Simulation summary

1. a-HfO₂ slab with 6.7 surface OH per nm², reaction O-H* + HfCp(NMe2)3 → O-Hf(C5H5)(NMe2)2* + HNMe2 (HfCp(NMe2)3 = (cyclopentadienyl)tris(dimethylamido)hafnium) at a full inhibitor layer of 1-hexyne (bound by BuCCH + OH* → C6H9* + H2O; 5.0 per nm²), 1.19 nm² cell, gas at 10 Pa: transition-state theory on ωB97M-V//r2SCAN+rVV10 (remark: not checked against measurements; from a constrained structure, not a true saddle; one patch of a glass that a learned potential made; the final products' energy is unknown; with estimated vibrations) base-10 logarithm of the per-site net rate in s⁻¹ at 150 °C, assuming no competing reactions -87.8, base-10 logarithm of the per-site net rate in s⁻¹ at 250 °C, assuming no competing reactions -72.4, base-10 logarithm of the per-site net rate in s⁻¹ at 350 °C, assuming no competing reactions -61.9
2. bare Ru(0001), H2 adsorbed on a full inhibitor layer of 1-hexyne (bound by BuCCH → C6H9* + ½ H2; 6.3 per nm²), 1.57 nm² cell: RPBE//r2SCAN+rVV10 (remark: r2SCAN+rVV10 missed its lab check on layers' densities and losses) molecular E_ads, negative for exothermic adsorption 0.04 eV
3. clean tungsten (110) surface, reaction Hf(MeCp)2Me(OMe) → Hf(MeCp)2(OMe)* + Me* (Hf(MeCp)2Me(OMe) = methoxo(methyl)bis(methylcyclopentadienyl)hafnium) at a full inhibitor layer of aniline (bound by aniline → C6H6N* + ½ H2; 2.7 per nm²), less one molecule per cell,, 1.48 nm² cell: optB88-vdW//r2SCAN+rVV10 (remark: not checked against measurements; a product has no bond to the surface, and might desorb) reaction energy to the adsorbed products, relative to the separated reactants -0.70 eV
4. bare (100) face of TiN, reaction Ru(cymene)(chd) → Ru(cymene)* + chd* (Ru(cymene)(chd) = (1,3-cyclohexadiene)(p-cymene)ruthenium) at a full inhibitor layer of bis(dimethylamino)dimethylsilane (bound by SiMe2(NMe2)2 → SiC4H12N* + C2H6N*; 1.1 per nm²), 1.78 nm² cell, gas at 10 Pa: transition-state theory on optB88-vdW//r2SCAN+rVV10 (remark: not checked against measurements; a spectator ligand has slipped on or left its metal; an unconfirmed saddle; other bonds change too; with estimated vibrations) log10 of the reverse rate constant in s⁻¹ at 250 °C -1.2
5. α-cristobalite SiO₂(101) slab terminated with OCH₃ at 4.9 groups/nm², reaction OMe* + HfCl4 → Cl* + HfCl3(OMe), 1.63 nm² cell: ωB97M-V//r2SCAN+rVV10 (remark: r2SCAN+rVV10 missed its lab check on barriers) activation barrier from the adsorbed state 1.41 eV, transition-state energy referenced to the reactants at infinite separation 0.19 eV
6. clean copper (111) surface, HfCl4 adsorbed on a full inhibitor layer of pinacolborane (bound by HBpin → BC6H12O2* + ½ H2; 2.7 per nm²), 1.48 nm² cell, gas at 10 Pa: transition-state theory on optB88-vdW//r2SCAN+rVV10 (remark: not checked against measurements; with estimated vibrations) common logarithm of the fraction of sites occupied by the intact molecule at equilibrium at 250 °C, disregarding reactions -9.1